With the Boltzmann equation for a metal (r2SCAN, scaled by Ziman's formula, with PBEsol's spin-orbit correction), we obtain for orthorhombic ZrLu<sub>2</sub>N<sub>2</sub> [#71] a phonon contribution to the electrical resistivity at 77 K (Ziman formula) of 3.69 uOhm cm.
Calculations on trigonal Pd<sub>2</sub>LaBaAs<sub>2</sub> [#164] with anisotropic Eliashberg theory in r2SCAN yield a superconducting transition temperature from anisotropic Eliashberg theory in r2SCAN, including any correction for spin-orbit coupling of 0.0 K.